| Formula | Symmetry | Functional | Remark | Result |
|---|---|---|---|---|
| CaY2Pd4Ga2 | C2/m | r2SCAN | - | absorption cross section per particle volume (C_abs/V) for a small sphere immersed in water, 400 to 700 nm 29 μm²/μm³; absorption cross section per particle volume (C_abs/V) for a small sphere immersed in water, 700 to 1350 nm 5.1 μm²/μm³ |
| ordered Ba0.5Ca0.5Te | R-3m | r²SCAN+rVV10 | - | mean Bader atomic volume of barium 28.9 Å^3; mean Bader atomic volume of calcium 15.4 Å^3; mean Bader atomic volume of tellurium 52.5 Å^3 |
| SbAs3Te6 | P2_1/m | r²SCAN+rVV10 shifted to the HSE06 gap | - | refractive index at 589 nm for light polarized along b 4.74; refractive index (589 nm, 34° from c) 5.21; refractive index n at 51° from [100] (λ = 589 nm) 6.21 |
| RuO4 | C2/c | r²SCAN+rVV10 | - | DOS effective mass m_d* of the conduction band 2.8 m₀; 300 K effective density of conduction-band states N_C 1.2e+20 cm^-3; CB1–CB2 separation 0.02 eV; hole effective mass 5.2 m₀; valence band DOS mass 11 m₀; VB effective density of states at 300 K 9.2e+20 cm^-3 |
| V5GaSi2 | I4/mcm | r2SCAN | - | first-neighbor distance r(Ga–Ga) 2.38 Å; first-neighbor distance r(V–V) 2.38 Å; d_NN(V–Si) 2.49 Å |
| CsSb(PO4)2 | P-3 | r²SCAN shifted to the HSE06 gap | - | direct absorption onset at α = 1 μm⁻¹ 5.56 eV; calculated blueshift of the absorption onset from the bandgap 0.32 eV; direct absorption onset at α = 10 μm⁻¹ 5.87 eV; direct absorption coefficient at 589 nm 0.00 per μm; ideal PCE at 0.5 μm absorber thickness (direct transitions only) 0.0 % |
| CeBiCl6 | C2/m | r²SCAN+rVV10 | - | μ_0M 0.048 T |
| Fe2MnAl | P4/mmm | r2SCAN | - | worst-axis ρ_0λ 15.2 ×10⁻¹⁶ Ω m²; degree of transport spin polarisation 24 % |
| LaIn2GaBr6 | R3 | r²SCAN+rVV10 | - | mean Bader charge on lanthanum atoms 1.99 e; mean Bader charge on indium atoms 0.75 e; mean Bader charge on gallium atoms 0.70 e; mean Bader charge on bromine atoms -0.70 e |
| Tl2ZnV3F12 | C2/m | r²SCAN+U | - | electric field gradient V_zz at Tl 3.89 ×10²¹ V/m²; EFG asymmetry parameter η at the Tl site 0.55; electric field gradient V_zz at Zn 2.71 ×10²¹ V/m²; EFG asymmetry parameter η at the Zn site 0.34; Zn quadrupolar coupling constant C_Q (absolute value) 7.99 MHz; highest Zn NQR frequency 2.34 MHz |
| Na3HoSc2Se6 | C2/m | r2SCAN | - | electron effective mass along the b axis 0.57 m₀; effective electron mass at 5° to the a direction 0.62 m₀; conduction-band effective mass at 5° from the normal to the (001) plane 1.1 m₀ |
| ordered RhIn0.8Ga0.2 | P4/mmm | r2SCAN | - | worst-axis ρ_0λ 17.7 ×10⁻¹⁶ Ω m² |
| NiIr2Zn | Cm | r2SCAN | - | density of states at the Fermi energy 0.62 per eV per atom |
| Nb5CrRu4 | P4/mmm | r2SCAN | metallic, and in good metals electrons carry most of the heat | B/G 2.92; longitudinal elastic wave velocity (v_l) 5.89 km s⁻¹; transverse speed of sound 2.86 km s⁻¹; average sound velocity 3.21 km s⁻¹; Θ_D 382 K; minimum lattice contribution to the thermal conductivity 1.0 W m-1 K-1 |
| WFe3 | Immm | r2SCAN | - | worst-axis ρ_0λ 12.6 ×10⁻¹⁶ Ω m²; degree of transport spin polarisation -8 % |
| MnSiF6·6H2O | P-3 | r²SCAN+U+rVV10 shifted to the HSE06 gap | - | direct absorption onset at α = 1 μm⁻¹ 7.21 eV; calculated blueshift of the absorption onset from the bandgap 1.95 eV; direct absorption onset at α = 10 μm⁻¹ 9.18 eV; direct absorption coefficient at 589 nm 0.00 per μm; ideal PCE at 0.5 μm absorber thickness (direct transitions only) 0.0 % |